First-principles data

## OH-terminated amorphous SiO₂ (4.1 OH nm⁻²), reaction O-[C3H9Si]* + Hf(NEtMe)4 → O-Hf(NEtMe)3* + [C3H9Si]NEtMe (Hf(NEtMe)4 = tetrakis(ethylmethylamido)hafnium) at a full inhibitor layer of (dimethylamino)trimethylsilane (bound by SiMe3(NMe2) + H* → SiC3H9* + C2H7N; 2.8 per nm²), less one molecule per cell,, 1.45 nm² supercell, gas pressure 10 Pa
transition-state theory on HSE06-D3(BJ)//r²SCAN+rVV10 results
remark: not checked against measurements; one patch of a glass that a learned potential made; other bonds change too; the slab has a lower form; with estimated vibrations
log10 of the net rate per site in s⁻¹ at 150 °C, ignoring competing reactions: -28.4
log10 of the net rate per site in s⁻¹ at 250 °C, ignoring competing reactions: -24.5
log10 of the net rate per site in s⁻¹ at 350 °C, ignoring competing reactions: -21.8

## the reaction SiI4* → SiI3* + I* on Si-terminated ZrSi2(021) (axes c < a < b)
r²SCAN+rVV10//rev-vdW-DF2 results
remark: not checked against measurements
ΔE_rxn (species adsorbed separately): -1.39 eV

## amorphous mixed oxide of indium, gallium and zinc in the atomic proportions 1:1:2, O atom (neighbours Zn at 1.88 Å (which has 4 O), Zn at 1.90 Å (4 O), In at 2.13 Å (5 O); 3.12 Å from the defect) at an O vacancy holding one H (charge -1; as H on metal; the missing O was bonded to 1 In, 1 Ga and 2 Zn; nearest metals Zn at 2.1 Å, In at 2.3 Å, Zn at 2.3 Å, Ga at 2.5 Å and Ga at 3.4 Å)
LAK on r²SCAN geometries results
remark: such values missed their lab check; a learned potential made the glass; metals trap two of the electrons, and in HSE06 such forms are almost never as stable as charge +1; includes a lasting rearrangement of the glass
¹⁷O C_Q: 3.11 MHz
asymmetry parameter of the nuclear quadrupole interaction: 0.72

## amorphous InGaZnO4 of low density (5.24 g/cm³), Ga atom (neighbours O at 1.83, 1.86, 1.87 and 1.93 Å; nearest metal Zn at 2.96 Å; 3.72 Å from the defect) at an O vacancy (charge +2; the missing O was bonded to 1 In and 2 Ga; nearest metals Ga at 1.9 Å, Ga at 2.0 Å, In at 2.6 Å, In at 3.0 Å and Zn at 3.5 Å)
HSE06 on r²SCAN geometries results
remark: such values missed their lab check; a learned potential made the glass
nuclear quadrupole coupling constant C_Q of ⁷¹Ga: 19.8 MHz
asymmetry parameter of the nuclear quadrupole interaction: 0.84

## monoclinic (P21/c) Hf0.5Zr0.5O2 with Sn on 6.25% of the cation sites and uncompensated vacancies on 1.56% of the O sites, stress-free, one quasi-random Hf15Zr15Sn2O63 cell
DFT (r2SCAN) results
remark: not checked against measurements
smallest pseudocubic lattice constant: 5.122 Å
second-longest pseudocubic lattice parameter: 5.205 Å
longest pseudocubic axis: 5.317 Å

## SrCa₂In₂Ge (Cmcm, orthorhombic), structure optimized with r2SCAN, axes chosen so that c > b > a
r²SCAN with spin–orbit coupling + Boltzmann transport with a constant mean free path results
remark: the same calculation in r2SCAN missed its lab check; so anisotropic that a polycrystal's value can lie far from the mean
low-field ordinary Hall constant at 295 K for a field applied along the a direction (positive if hole-like): 55.0 ×10⁻¹⁰ m³/C
ordinary Hall effect (OHE) coefficient in a weak b-axis magnetic field at 295 K (negative for electrons): -3.42 ×10⁻¹⁰ m³/C
ordinary weak-field Hall coefficient at 295 K with the field along the c axis (negative for electron-like carriers): -6.97 ×10⁻¹⁰ m³/C
direction-averaged ordinary low-field Hall coefficient R_H at 295 K (negative for electrons): 14.9 ×10⁻¹⁰ m³/C

## the reaction MoO2I2(g) + 2 N2H4(g) → Mo(s) + 2 H2(g) + 2 N2(g) + 2 H2O(g) + 2 I(g)
ωB97M(2) with measured sublimation enthalpies results
remark: the same calculation in ωB97M-V missed its lab check
reaction enthalpy ΔH at T = 298 K: 0.36 eV

## an O vacancy with added 2 F near the interface of amorphous SiO2 on amorphous InGaZnO4, 2.2 Å into the amorphous InGaZnO4 from interface 1
DFT (r2SCAN) results
remark: one site in one model; a lower structure may be missing; not checked against measurements
binding energy of 2 F atoms relative to separate interstitials 5.1 Å into amorphous InGaZnO₄ (positive if bound), Fermi level at the amorphous InGaZnO₄ valence-band edge: 0.64 eV
E_B (bound if positive) relative to 2 separate interstitial F atoms at 5.1 Å in a-InGaZnO₄, for E_F = E_midgap(a-InGaZnO₄): 2.70 eV
binding energy relative to 2 separated F interstitials 5.1 Å deep in amorphous InGaZnO₄ (positive for binding), with the Fermi level at the a-InGaZnO₄ CBM: 2.70 eV